First-principles data

the gas-phase reaction Ti(N(CH3)2)4 + SiH3NHSiH3 → Ti(N(SiH3)2)(N(CH3)2)3 + HN(CH3)2 (second reactant: a molecular model of an imide bridge; surface modeled: silicon nitride) was studied in ωB97M-V//ωB97X-D3(BJ) (remark: not checked against measurements), where its enthalpy of reaction at 298 K equals -27.8 kJ/mol, its Gibbs free energy of reaction at 100 °C and 1 bar equals -24.2 kJ/mol, its Gibbs free energy of reaction at 200 °C and 1 bar equals -23.8 kJ/mol, its Gibbs free energy of reaction at 300 °C and 1 bar equals -23.5 kJ/mol and its Gibbs free energy of reaction at 400 °C and 1 bar equals -23.3 kJ/mol.
oxygen vacancy (V_O) close to the interface between amorphous HfO2 and amorphous Al2O3 (at a depth of 4.1 Å in amorphous Al2O3 from interface 1, 3-fold coordinated by Al, E_F = E_VBM of a-HfO2, relative to molecular O2) was studied in HSE06 (remark: one site in one model; not converged with the cell's size; not checked against measurements), where its ΔE_f, charge state +1 equals 2.98 eV.
the splitting of surface-bound Si2Cl6 into adsorbed SiCl2SiCl3 and one chlorine adatom on the silicon-terminated (112) face of tetragonal MoSi2 precovered with 4.8 bromine atoms per square nanometer (in-plane cell area 1.24 nm²) was studied in RPBE//rev-vdW-DF2 (remark: the surface itself rearranges; the layer rearranges into a higher form than its reference, and a lower one may exist; the saddle is mainly another motion than the bond's breaking; the reactant is unbound in this method, so this means little), where its barrier height from the adsorbed reactant to the transition state equals 3.32 eV.
Within RPBE//rev-vdW-DF2, OOH adsorbed on Ir(111) with an O precoverage of 9.7 nm⁻² (in-plane cell area 1.03 nm²) (remark: the same calculation in rev-vdW-DF2 missed its lab check on clean surfaces; the layer rearranges into a higher form than its reference, and a lower one may exist; an adsorbed state may be short-lived; the search may have missed a lower arrangement of the layer) is found to have an adsorption energy penalty vs. the clean surface (positive = weaker binding) of 0.52 eV.
A complex of antisite carbon on the silicon sublattice and oxygen incorporated on the carbon sublattice in zinc-blende SiC (3C polytype, charge +1, C3v symmetry, local vibrational mode: the 2nd highest of 2, mostly of atoms other than the defect's C and O, 2-fold degenerate, in a phonon gap) was studied in HSE06 at r²SCAN's lattice (remark: its lab check passed, but had no case like this), where its harmonic wavenumber ν̃ equals 713 cm-1.
oxygen vacancy (V_O) close to the interface between amorphous SiO2 and amorphous InGaZnO4 (depth in a-SiO2 = 0.1 Å, relative to interface 2) was studied in r2SCAN (remark: one site in one model; shallow levels aren't counted; a nearby site is lower; a lower state of another sort isn't counted), where its lowest-formation-energy charge state with the Fermi level at the valence band edge of amorphous InGaZnO4 equals 2 e and its stable defect charge for the Fermi level at the bottom of the conduction band of amorphous InGaZnO4 equals 0.00 e.
A Zn atom (bonded to 4 O; 3.88 Å from the defect) at an O vacancy with one H 3.0 Å away (charge -1; as H on metal; the missing O was bonded to 1 In, 1 Ga and 1 Zn; the metals nearest to the vacant site are Zn at 1.6 Å, In at 2.0 Å, Ga at 2.5 Å, Zn at 3.1 Å and Zn at 3.5 Å) in a-InGaZnO4 (cooling rate 270 K/ps) was studied in HSE06 on r²SCAN geometries (remark: such values missed their lab check; a learned potential made the glass; it may ionize in a larger cell; metals trap two of the electrons, and in HSE06 such forms are almost never as stable as charge +1; includes a lasting rearrangement of the glass; the sign means little, as η is near 1), where its electric quadrupole interaction constant C_Q(⁶⁷Zn) equals 30.1 MHz.
The band of the wag of CH2 bonded to C and Si (mixed with the rock of CH3 bonded to C; one mode per cell) at the reacting site before the step O-H* + O-Si(nPr)Cl2* → (O)2Si(nPr)Cl* + HCl (earlier: Si(nPr)Cl3 binds at O-H and loses Cl as HCl) on amorphous SiO2 with 4.1 OH/nm² (in-plane cell area of 1.5 nm²) was studied in r²SCAN+rVV10 (remark: not checked against measurements; one small patch, and a learned potential made the glass), where its surface-normal component of the infrared intensity per cell equals 1.0 km/mol.
Nitrogen incorporated on the sulfur sublattice in sphalerite (ZnS) (total magnetic moment 1 μB for q = 0 and 0 μB for q = -1) was studied in DD-r²SCAN (remark: such values missed their lab check), where its reorganisation energy λ for q = -1, starting at the q = 0 equilibrium geometry equals 1.93 eV.
The etch step (*C)2(*CH)CH + H(g) → (*C)(*CH)CH2 + *C• (H• breaking the C-C back bond) on diamond(100)-2×1 with two H per surface dimer, one on each atom (surface area of 1.01 nm² per cell) was studied in rev-vdW-DF2//r²SCAN+rVV10 (remark: not checked against measurements), where its reactant adsorption energy before reaction (negative means binding) equals -0.11 eV and its ΔE from the separated reactants to the product equals 0.58 eV.
The reaction B-C + CH3OH → B-OCH3 + H-C of one molecule with one B-C bond in amorphous SiBCN with 8% H (modelled as Si28B24N54C8H10) (lowest found in a search over such bonds) was studied in rev-vdW-DF2 on r²SCAN+rVV10 geometries (remark: barely checked against measurements; the glass is a bond-switching model; this glass's gap and easiest reactions may be those of defects; probably about 0.2 eV too low, to judge by coupled cluster on molecules; the molecule may have easier ways to react), where its barrier height ΔE‡ relative to the infinitely separated molecule and glass equals 0.89 eV.
Within RPBE at r²SCAN's lattice, O on N's site next to a vacancy of N in wurtzite AlN (space group P63mc) (charge -1, Cs symmetry, atom: the defect's O, with 3 Al as neighbours) is found to have an ω_E (stiffest axis, all other atoms clamped) of 588 cm-1.
An O atom (of a hydroxyl; neighbours Ga at 1.89 Å (which has 4 O), Ga at 2.00 Å (5 O); H at 0.967 Å; 0.97 Å from the defect) at interstitial H (charge +1; as a hydroxyl; nearest metals Ga at 2.5 Å, Ga at 2.5 Å, Ga at 2.7 Å, Ga at 2.8 Å and Ga at 3.1 Å) in non-crystalline In-Ga oxide of metal composition In:Ga = 1:5 was studied in r²SCAN with a full core hole (remark: such values missed their lab check; a learned potential made the glass), where its ΔE_onset (O K-edge XAS, relative to the same atom without the defect) equals 1.29 eV and its shift of the intensity-weighted mean energy of the O K-edge absorption vs. the same atom with the defect absent equals 0.70 eV.
The reaction NH3 → NH2* + H* (dissociative adsorption) on clean (111) surface of Ni (A = 0.83 nm² per surface cell) was studied in transition-state theory on rev-vdW-DF2//r²SCAN+rVV10 (remark: r2SCAN+rVV10 missed its lab check on barriers), where its log₁₀ of the first-order rate constant for reaction from the adsorbed state, in s⁻¹, at 400 °C equals 4.1.
Pb on Zr's site in monoclinic ZrO2 (space group P21/c) (net spin 1 μB at charge +1 and 0 μB at charge 0) was studied in HISS, where its ΔQ (+1/0) equals 2.85 amu^½ Å and its largest atomic displacement between the +1 and 0 charge states equals 0.16 Å.
Manganese incorporated on the titanium sublattice in rutile TiO2 (space group #136) (charge +1, spin 2, about C1 symmetry, nucleus: O with 3 Ti at 1.94 to 1.99 Å, 4.13 Å from the atom with the most spin, mean of 4 alike) was studied in HSE06 (remark: a lower, rearranged state exists), where its ¹⁷O A-tensor eigenvalue of smallest magnitude equals -0.01 MHz, its intermediate-magnitude principal value of the ¹⁷O hyperfine tensor equals -0.09 MHz, its oxygen-17 hyperfine interaction tensor eigenvalue farthest from zero equals -3.35 MHz and its core-polarisation term of the isotropic ¹⁷O HFCC equals 0.80 MHz.
The reaction Ga-O + HCl → Ga-Cl + H-O of one molecule with one Ga-O bond in amorphous-phase Ga2O3 (attack on the Ga of an GaO4 unit at one 1.84 Å bond chosen for a low saddle point, leaving O shared by 3 Ga at 94° and 118° to that bond) was studied in r²SCAN+rVV10 (remark: this method missed its lab check on reaction energies; a learned potential made the glass; other bonds change too; the search is unsure in glasses with a metal; the molecule splits at another bond first; the attacked bond doesn't fully break), where its ΔG_rxn (25 °C, each gas at 1 bar) equals 0.07 eV, its ΔG_rxn (400 °C, each gas at 1 bar) equals 0.65 eV and its ΔG_rxn (900 °C, each gas at 1 bar) equals 1.41 eV.
A Si dangling bond (backed by two Si and one Ge, a model of the Pb1 centre) near the interface of SiO2 on pseudomorphic Si0.75Ge0.25(001) with the in-plane lattice constant of Si (1.0 Å into the Si0.75Ge0.25 from interface 1, total charge 0, reaction: Si• + NH3 → Si-NH2 + H) was studied in RPBE (remark: one path at one site in one model; the bonds that change differ from those named; the released atom ends up bonded, not free; not checked against measurements), where its E_TS − E_IS equals 1.61 eV.
Within rev-vdW-DF2, the band of the C-H stretch of CH3 bonded to Al and Ru (one mode per cell) at the reacting site after the step AlMe3 → AlMe2* + Me* on bare Ru(0001) (1.0 nm² cell) (remark: such values missed their lab check in r2SCAN+rVV10; the product may have lower forms) is found to have a band position (harmonic approximation) of 2888 cm-1.
Within ωB97X-D3(BJ), the gas-phase ligand exchange WBr5 + Al(CH3)2Cl → WBr4Cl + Al(CH3)2Br is found to have a length of the new tungsten–chlorine bond in the first reaction product of 2.21 Å, a W-Cl Mayer BO (bond formed, product 1) of 1.25, a first product's Hirshfeld charge on tungsten of 0.41 e, a newly formed Al–Br bond distance in product 2 of 2.27 Å, a second-product Mayer bond order for the newly created Al–Br bond of 1.12 and an Al Hirshfeld charge (product 2) of 0.55 e.
Within HISS, a Si dangling bond (three C back bonds) near the interface of SiO2 with the polar faces of 4H-SiC (0.8 Å into the 4H-SiC from interface 1, the Si face, (0001), of 4H-SiC against SiO2, total charge -1, reaction: Si-H → bare Si + H in a nearby bond) (remark: one path at one site in one model; the climb out of an intermediate well exceeds this barrier; more than one step, with one saddle converged; the same calculation in HSE06 missed its lab check) is found to have a reverse activation energy of 0.17 eV.
An Al atom (bonded to 5 O at 1.82 to 1.92 Å; 4.6 Å from the defect's centre; 2.2 Å into the amorphous Al2O3 from the interface) at an O vacancy with added H (charge +3; 2.6 Å into the amorphous Al2O3 from the interface) in a stack of a-Al2O3 on a-InGaZn4O7 was studied in HSE06 ΔSCF (remark: atoms' shifts narrowly missed their lab check; one small model of the interface; includes a wider rearrangement of the stack; atoms move off their sites; the passivant doesn't stay bonded at the defect; the frozen core made Al's shifts 12% off in test molecules), where its Al 2p binding energy shift relative to the average inside the defect-free amorphous Al2O3 equals 0.57 eV.
Within PBEsol with a finer k-mesh on r²SCAN+rVV10 geometries, a shorted FeCAP made of (111)-oriented Pca21 ZrO2 and Ru(0001) electrodes (6 cation planes thick, hcp Ru strained to fit the film, abrupt single-domain model, polarization counted from cubic fluorite, with 1/2 O added for each outermost cation at its top interface, polarized away from the top interface) (remark: the same calculation in HSE06 missed its lab check) is found to have a conduction-band offset from the electrode Fermi level (P away from the interface) of 1.79 eV, a φ_Bn at the interface where P points from the film into the electrode of 1.62 eV, an E_F − E_V at the interface that the polarisation points away from of 2.02 eV and a p-type Schottky barrier with polarisation pointing towards the interface of 2.19 eV.
Within r2SCAN, a complex of fluorine incorporated on the oxygen sublattice and yttrium incorporated on the lanthanum sublattice in A-La2O3 (lowest-energy configuration for each charge state) (remark: one charge would lose its carrier to a band; not checked against measurements) is found to have a (+/-) charge transition level above the VBM of 4.28 eV, a pressure coefficient of ε(+1/-1) − E_V of 28 meV/GPa and a ∂(E_CBM − ε(+1/-1))/∂P of -26 meV/GPa.
Within rev-vdW-DF2, AbA BcB-stacked Janus bilayer MoSSe (S-Mo-Se/Se-Mo-S) (with -2% biaxial strain applied, stacking notation starts at the bottom, capitals mark anions) (remark: not checked against measurements) is found to have an electrostatic potential difference (vacuum above minus vacuum below) of -31.6 mV, an interlayer shear mode (SM) frequency for rigid layers of 18.0 cm-1, a layer-breathing mode (LBM) frequency for rigid layers of 31.6 cm-1, an energy difference between the two topmost valence bands at K of 38 meV and a difference in mean electrostatic potential at the atomic sites (upper layer minus lower) of -28.4 mV.
The reaction Si-H + H2S → Si-SH + H2 of one molecule with one Si-H bond in a-SiC:H with 42 at.% H (modeled as Si40C44H60) (mean of representative bonds, n = 3) was studied in r²SCAN on r²SCAN+rVV10 geometries (remark: the same calculation in r2SCAN+rVV10 missed its lab check on reaction energies; the glass is a bond-switching model), where its energy change on reaction (starting from the free gas and the empty glass, by-product lost to the gas phase, negative if energetically favoured) equals 0.65 eV.
a substrate-free Hf0.5Zr0.5O2 film with a thickness of 6 cation layers, cut parallel to the (111) plane of the polar Pca21 crystal (c-axis polar, Hf and Zr planes alternating, (1×2) cell, 2 OH⁻ adsorbed at the positive polar face and 2 H⁺ at the negative polar face, 2 La substituted for Hf and 1 O vacancy in each 91 Å² cell, dopants in the first cation layer of the negative polar face) was studied in r²SCAN+rVV10 (remark: not checked against measurements; includes a lasting rearrangement of the host), where its average effective coordination number (ECN) of lanthanum atoms equals 6.0, its avg. bond length (La) equals 2.427 Å, its mean Bader charge q_B of lanthanum equals 2.19 e, its nearest-neighbor La–La distance equals 7.22 Å, its minimum distance between La and the oxygen vacancy equals 3.39 Å and its average bond vector change in regions remote from the dopants equals 0.00 Å.
adsorbed Cl2 on a bare β-Si3N4 (0001) surface (coverage 0.67 per nm², reacted: split into 2 × Cl (on Si), 1 Cl-Cl bond opened) was studied in ωB97M-V//r²SCAN+rVV10 (remark: not checked against measurements; the surface is metastable, as it has a lower form; other products may be lower), where its energy change on reactive adsorption of the gas-phase molecule (negative if exothermic) equals -3.48 eV.
Within harmonic transition-state theory on r²SCAN+rVV10//rev-vdW-DF2, SiHCl3* scission to SiHCl2* + Cl* over Ni-terminated δ-phase Ni2Si (100) (lattice axes b < a < c) carrying 2.9 preadsorbed PF3 per nm² (in-plane cell area 1.05 nm²) (remark: the same calculation in rev-vdW-DF2 missed its lab check on clean surfaces' barriers; the layer rearranges into a higher form than its reference, and a lower one may exist; an adsorbed state may be short-lived; it may split as it lands) is found to have a base-10 logarithm of the forward reaction rate constant in s⁻¹ at 200 °C of 6.4, a base-10 logarithm of the forward reaction rate constant in s⁻¹ at 300 °C of 7.5 and a base-10 logarithm of the forward reaction rate constant in s⁻¹ at 400 °C of 8.3.
Within r2SCAN, an O atom (bonded to 1 Ga and 2 Zn; 3.04 Å from the defect) at an O vacancy with one H 2.2 Å away (charge -1; as H on metal; the missing O was bonded to 1 In and 3 Zn; the metals nearest to the vacant site are Zn at 1.5 Å, In at 1.9 Å, Zn at 2.4 Å, Zn at 2.5 Å and Zn at 3.7 Å) in amorphous InGaZnO_x (In/Ga/Zn molar ratio 2/1/2) (remark: such values missed their lab check; a learned potential made the glass; metals trap two of the electrons, and in HSE06 such forms are almost never as stable as charge +1) is found to have an oxygen-17 quadrupolar coupling C_Q of 4.70 MHz and a quadrupolar asymmetry parameter η_Q of 0.49.
Within HISS, an O vacancy with added NH near the interface of amorphous HfO2 on amorphous SiO2 (depth in a-HfO2 = 0.3 Å, relative to interface 1) (remark: one site in one model; the same calculation in HSE06 missed its lab check) is found to have an E_t − E_v (+2/0), a-HfO2 of 1.56 eV.
Au on Ta's site in amorphous Ta40W35Si25 (mean over sites) was studied in PBEsol on r²SCAN geometries (remark: not checked against measurements; a learned potential made the glass; only 2 sites gave a value), where its E_sub with μ_Au and μ_Ta set to the bulk elements equals 1.08 eV.